Calculated properties

Pt$_8$TaZr (Cmmm)
functional: SCAN
remark: doubtful: it includes the strain energy of another functional's geometry
formation energy from the elements: -0.43 eV per atom

CuY$_3$O$_6$ (P$\bar{1}$)
functional: r2SCAN meta-GGA
lattice parameter a: 3.579 angstrom
lattice constant b: 5.393 angstrom
c lattice constant: 6.826 angstrom
mass density: 5.502 g/cc
mean nearest-neighbour (NN) spacing: 2.029 angstrom

Ge$_3$S$_4$Te$_2$ (C2/m)
functional: HSE06+D3(BJ)
volume per atom: 22.6 Å³ per atom

Ni$_7$Co (P$\bar{6}$m2)
functional: PET-OMat-S (machine-learned potential)
bulk modulus B$_0$: 197 GPa

ordered Zr$_{0.75}$Ti$_{0.25}$O$_2$ (I$\bar{4}$2m), under biaxial strain of +1.6% in the (001) plane
functional: mBJ
calculated band-gap energy: 4.30 eV

InAg$_4$Au (Cmmm)
functional: DFT (PBEsol)
volume per atom: 17.4 Å³ per atom

A15 RhCr$_3$, +1.5% [110]/[001] shear strain
functional: HISS
calculated band-gap energy: 0.00 eV
observed: unstrained RhCr3 (A15, Pm-3n): band gap = 0 eV (a metal, no gap)

Ag$_2$ScCaGe$_2$ (P$\bar{3}$m1)
functional: MACE-MPA-0 (machine-learned potential)
volume per atom: 20.8 Å³ per atom

MgTiPd4 (Cmmm), on the lattice of MgTiAu4
functional: HSE12
mean density of states in a window of roughly ±0.2 eV centred on E$_F$: 0.356 states/eV per atom

Sc$_2$Si$_4$O$_{11}$ (P$\bar{1}$), under uniaxial strain of +1.6% in the [100] direction, other dimensions fixed
functional: evGW@r²SCAN
calculated band-gap energy: 8.30 eV

Pd$_2$Mn (Cmcm)
functional: DFT-LDA
remark: not the ground state
net magnetic moment μ: 1.44 Bohr magnetons per atom

B2 PuSe
functional: vdW-DF2
mean density of states in a window of roughly ±0.2 eV centred on E$_F$: 1.151 states/eV per atom
Fermi-surface average of v$_F$: 1.537 10⁵ m/s
spin polarization P close to the Fermi level: 96.85 %
Voigt–Reuss–Hill shear modulus: 25.04 GPa
polycrystalline Young's modulus (Hill): 65.55 GPa
c$_{11}$: 102.0 GPa